## LaRhPdSn [P3̄m1]
r²SCAN results
Fermi-level DOS projected onto La 5d orbitals (per eV per La atom): 0.61
Fermi-level DOS projected onto La 4f orbitals (per eV per La atom): 0.066
Fermi-level DOS projected onto Rh 4d orbitals (per eV per Rh atom): 0.43
Fermi-level DOS projected onto Pd 4d orbitals (per eV per Pd atom): 0.31
Fermi-level DOS projected onto Sn 5s orbitals (per eV per Sn atom): 0.027
Fermi-level DOS projected onto Sn 5p orbitals (per eV per Sn atom): 0.76

## LaRh2As2 [P4/nmm]
r²SCAN results
Fermi-level DOS projected onto La 5d orbitals (per eV per La atom): 0.54
Fermi-level DOS projected onto La 4f orbitals (per eV per La atom): 0.097
Fermi-level DOS projected onto Rh 4d orbitals (per eV per Rh atom): 0.56
Fermi-level DOS projected onto As 4s orbitals (per eV per As atom): 0.038
Fermi-level DOS projected onto As 4p orbitals (per eV per As atom): 0.31

## ScMg₂Ru [Immm]
r²SCAN results
Fermi-level DOS projected onto Sc 3d orbitals (per eV per Sc atom): 0.43
Fermi-level DOS projected onto Ru 4d orbitals (per eV per Ru atom): 0.20

## ZrRuB₄ [Cmmm]
r²SCAN results
Fermi-level DOS projected onto Zr 4d orbitals (per eV per Zr atom): 0.36
Fermi-level DOS projected onto Ru 4d orbitals (per eV per Ru atom): 0.63
Fermi-level DOS projected onto B 2p orbitals (per eV per B atom): 0.11

## Mg₃Al₂ [P4₁32]
r²SCAN results
Fermi-level DOS projected onto Al 3p orbitals (per eV per Al atom): 0.29

## TiV₂B₆ [P6/mmm]
r²SCAN results
Fermi-level DOS projected onto Ti 3d orbitals (per eV per Ti atom): 0.44
Fermi-level DOS projected onto V 3d orbitals (per eV per V atom): 1.02
Fermi-level DOS projected onto B 2p orbitals (per eV per B atom): 0.054

## BaVP [P4/nmm]
r²SCAN+rVV10 results
Fermi-level DOS projected onto Ba 5d orbitals (per eV per Ba atom): 0.19
Fermi-level DOS projected onto V 3d orbitals (per eV per V atom): 0.21
Fermi-level DOS projected onto P 3p orbitals (per eV per P atom): 0.019

## Ti₄Ge₂CO [P3̄m1]
r²SCAN results
Fermi-level DOS projected onto Ti 3d orbitals (per eV per Ti atom): 0.81
Fermi-level DOS projected onto Ge 4s orbitals (per eV per Ge atom): 0.017
Fermi-level DOS projected onto Ge 4p orbitals (per eV per Ge atom): 0.14
Fermi-level DOS projected onto C 2p orbitals (per eV per C atom): 0.037
Fermi-level DOS projected onto O 2p orbitals (per eV per O atom): 0.099

## Fe5Ge2 [P63cm]
r²SCAN results
Fermi-level DOS projected onto Fe 3d orbitals (per eV per Fe atom): 0.59
Fermi-level DOS projected onto Ge 4s orbitals (per eV per Ge atom): 0.027
Fermi-level DOS projected onto Ge 4p orbitals (per eV per Ge atom): 0.18

## BaPdAuGaSn [P4/nmm]
r²SCAN results
Fermi-level DOS projected onto Ba 5d orbitals (per eV per Ba atom): 0.59
Fermi-level DOS projected onto Pd 4d orbitals (per eV per Pd atom): 0.29
Fermi-level DOS projected onto Au 5d orbitals (per eV per Au atom): 0.087
Fermi-level DOS projected onto Ga 4s orbitals (per eV per Ga atom): 0.050
Fermi-level DOS projected onto Ga 4p orbitals (per eV per Ga atom): 0.62
Fermi-level DOS projected onto Sn 5s orbitals (per eV per Sn atom): 0.043

## ZrFe6Ge6 [Immm]
r²SCAN results
Fermi-level DOS projected onto Zr 4d orbitals (per eV per Zr atom): 0.73
Fermi-level DOS projected onto Fe 3d orbitals (per eV per Fe atom): 0.44
Fermi-level DOS projected onto Ge 4s orbitals (per eV per Ge atom): 0.029
Fermi-level DOS projected onto Ge 4p orbitals (per eV per Ge atom): 0.15

## ScRuRhAl [F4̄3m]
r²SCAN results
Fermi-level DOS projected onto Sc 3d orbitals (per eV per Sc atom): 0.42
Fermi-level DOS projected onto Ru 4d orbitals (per eV per Ru atom): 0.77
Fermi-level DOS projected onto Rh 4d orbitals (per eV per Rh atom): 0.32
Fermi-level DOS projected onto Al 3p orbitals (per eV per Al atom): 0.39

## Au₇GaBi₂ [P4̄m2]
r²SCAN results
Fermi-level DOS projected onto Au 5d orbitals (per eV per Au atom): 0.090
Fermi-level DOS projected onto Ga 4s orbitals (per eV per Ga atom): 0.15
Fermi-level DOS projected onto Ga 4p orbitals (per eV per Ga atom): 0.33
Fermi-level DOS projected onto Bi 6s orbitals (per eV per Bi atom): 0.009
Fermi-level DOS projected onto Bi 6p orbitals (per eV per Bi atom): 0.68

## YAu [Pnma]
r²SCAN results
Fermi-level DOS projected onto Y 4d orbitals (per eV per Y atom): 1.05
Fermi-level DOS projected onto Au 5d orbitals (per eV per Au atom): 0.056

## ScMn6Fe6 [Immm]
r²SCAN results
Fermi-level DOS projected onto Sc 3d orbitals (per eV per Sc atom): 0.66
Fermi-level DOS projected onto Mn 3d orbitals (per eV per Mn atom): 0.44
Fermi-level DOS projected onto Fe 3d orbitals (per eV per Fe atom): 0.60

## MgCo₂Al₉ [P6/mmm]
r²SCAN results
Fermi-level DOS projected onto Co 3d orbitals (per eV per Co atom): 0.44
Fermi-level DOS projected onto Al 3p orbitals (per eV per Al atom): 0.16

## La₈Bi₃SbTe₄ [R3̄m]
r²SCAN+rVV10 results
Fermi-level DOS projected onto La 5d orbitals (per eV per La atom): 0.67
Fermi-level DOS projected onto La 4f orbitals (per eV per La atom): 0.13
Fermi-level DOS projected onto Bi 6s orbitals (per eV per Bi atom): 0.002
Fermi-level DOS projected onto Bi 6p orbitals (per eV per Bi atom): 0.094
Fermi-level DOS projected onto Sb 5s orbitals (per eV per Sb atom): 0.003
Fermi-level DOS projected onto Sb 5p orbitals (per eV per Sb atom): 0.076

## Li3Cu4F12 [Im-3]
r²SCAN results
Fermi-level DOS projected onto Cu 3d orbitals (per eV per Cu atom): 0.93
Fermi-level DOS projected onto F 2p orbitals (per eV per F atom): 0.081

## BaSrGa [I4mm]
r²SCAN+rVV10 results
Fermi-level DOS projected onto Ba 5d orbitals (per eV per Ba atom): 0.61
Fermi-level DOS projected onto Sr 4d orbitals (per eV per Sr atom): 0.40
Fermi-level DOS projected onto Ga 4s orbitals (per eV per Ga atom): 0.043
Fermi-level DOS projected onto Ga 4p orbitals (per eV per Ga atom): 0.63

## TaNbFe4 [F-43m]
r²SCAN results
Fermi-level DOS projected onto Ta 5d orbitals (per eV per Ta atom): 1.43
Fermi-level DOS projected onto Nb 4d orbitals (per eV per Nb atom): 1.86
Fermi-level DOS projected onto Fe 3d orbitals (per eV per Fe atom): 0.62

## ScMgGa₂ [Cmcm]
r²SCAN results
Fermi-level DOS projected onto Sc 3d orbitals (per eV per Sc atom): 0.82
Fermi-level DOS projected onto Ga 4s orbitals (per eV per Ga atom): 0.038
Fermi-level DOS projected onto Ga 4p orbitals (per eV per Ga atom): 0.32

## HoGa3 [P63/mmc]
r²SCAN results
Fermi-level DOS projected onto Ho 5d orbitals (per eV per Ho atom): 0.40
Fermi-level DOS projected onto Ga 4s orbitals (per eV per Ga atom): 0.078
Fermi-level DOS projected onto Ga 4p orbitals (per eV per Ga atom): 0.23

## Li₂IrIn [F4̄3m]
r²SCAN results
Fermi-level DOS projected onto Ir 5d orbitals (per eV per Ir atom): 0.46
Fermi-level DOS projected onto In 5s orbitals (per eV per In atom): 0.056
Fermi-level DOS projected onto In 5p orbitals (per eV per In atom): 0.43

## La5CoSn2 [Pbam]
r²SCAN results
Fermi-level DOS projected onto La 5d orbitals (per eV per La atom): 0.51
Fermi-level DOS projected onto La 4f orbitals (per eV per La atom): 0.044
Fermi-level DOS projected onto Co 3d orbitals (per eV per Co atom): 0.18
Fermi-level DOS projected onto Sn 5s orbitals (per eV per Sn atom): 0.004
Fermi-level DOS projected onto Sn 5p orbitals (per eV per Sn atom): 0.11